Relaxed structures from a DFT study of the gas-phase oxidative addition Pt(CH3)2(CO)2 + Cl2 → Pt(CH3)2Cl2(CO)2

They can include metastable forms and fragments. Learned potentials proposed many of the starting structures.

A free molecule (4 C, 2 Cl, 6 H, 2 O and 1 Pt atoms, singlet), relaxed in ωB97X-D3(BJ):
15
pbc="F F F"
Pt 0.342 0.165 -0.251
C -0.835 -1.524 -0.208
H -0.459 -2.187 0.582
H -1.869 -1.22 -0.006
H -0.801 -2.034 -1.179
C -0.769 0.751 1.381
H -0.904 -0.118 2.036
H -1.735 1.129 1.025
H -0.238 1.533 1.939
C 1.413 1.974 -0.156
O 1.926 2.966 -0.033
C 1.391 -0.622 -1.897
O 1.898 -1.123 -2.766
Cl 1.852 -0.822 1.216
Cl -1.212 1.132 -1.684
